With DFT-r2SCAN, we obtain for Al2InZr (space group P4/mmm) a cell volume per atom of 18.8 Å^3/atom. With DFT-r2SCAN, we obtain for Al2Co2La (space group I4/mmm) an incompressibility of 59 GPa. Calculations on the (201) surface of Na3AsSe3 (space group P213) with r²SCAN+rVV10 yield an E_surf of 0.42 J m-2. With DFT-r2SCAN, we obtain for InKO2 (space group Pbca) an incompressibility of 41 GPa. With DFT-r2SCAN, we obtain for FeRhTi2 (space group Fm-3m) a G of 70 GPa and a Young's modulus of 185 GPa. Calculations on the (310) O3RbW surface (space group Pm-3m) with DFT-r2SCAN yield an electron work function of 3.02 eV. Calculations on the (10-1) AcTe3 surface (space group P21/m) with r²SCAN+rVV10 yield an E_surf of 0.34 J m-2. With DFT-r2SCAN, we obtain for Zn4Al2SbAsSe4 (space group C2) an incompressibility of 62 GPa. Calculations on AsHf2Sb (space group Amm2) with DFT-r2SCAN yield an incompressibility of 114 GPa. With DFT-HSE06, we obtain for CdCu2S4Si (space group I-42m) an E_form of -0.66 eV/atom. With DFT-r2SCAN, we obtain for the (011) beta-B2HfO5 surface an ionization potential of 7.34 eV. Calculations on F9O6Rb5Ti4 (space group Cm) with DFT-r2SCAN yield an EST (electron) of 1.18 eV, a separation between the self-trapped electron level and the bottom of the conduction band of 2.32 eV and an electron self-trapping energy at a metal or metalloid site of 1.18 eV. With DFT-r2SCAN, we obtain for HfIr3 (space group P63/mmc) a theoretical density of 20.47 g/cm^3, an E_hull (compound itself excluded from the hull) of 41 meV per atom, a cohesive energy of 7.75 eV/atom and an electronic density of states at the Fermi level N(EF) of 0.67 per eV per atom. Calculations on BeGa4Ir6Zn (space group P4mm) with DFT-r2SCAN yield a cell volume per atom of 13.3 Å^3/atom. Calculations on O3SiZn (space group Pnma) with HSE06 with spin-orbit coupling yield a HSE06 direct–fundamental gap difference including SOC of 0.00 eV and an Eg(HSE06) − Eg(HSE06+SOC) of 0.01 eV. Calculations on AsB3P2 (space group Cmc21) (gap: HSE06, wavelength: 589, thickness: 500) with r²SCAN with independent particles and HSE06's gap, at long wavelengths yield a static refractive index in the independent-particle approximation of 2.91 and a Δn(ω→0) in the IPA of 0.066. With r²SCAN+U, we obtain for Mn3O25P6Si2 (space group R-3) a cell volume per atom of 12.8 Å^3/atom. With the study of adsorption in HSE06 (starting from r²SCAN's structures), we obtain for the (100) Bi3O16SnTa3W surface (space group P-1) (slab: large) an adsorption energy E_ads of OH calculated with the HSE06 hybrid functional of 1.65 eV. Calculations on Ba35GdGe16O4 (space group Pm) with r²SCANh yield a cell volume per atom of 35.9 Å^3/atom. Calculations on GaI3In (space group P21/m) with r²SCAN+rVV10 yield an E_form of -0.47 eV/atom. Calculations on B2 ReTi with DFT-r2SCAN yield an E_form of -0.43 eV/atom. Calculations on Ge2NaNb2OZr2 (space group P4/nmm) with DFT-PBEsol yield a net magnetization of 0.00 μB/atom. With DFT-r2SCAN, we obtain for Ca2ZrO3 (space group P63/mmc) an incompressibility of 153 GPa. With r²SCAN-L, we obtain for As8Ni4Zr7 (space group Pm) a theoretical density of 7.02 g/cm^3 and an electronic density of states at the Fermi level N(EF) of 0.48 per eV per atom.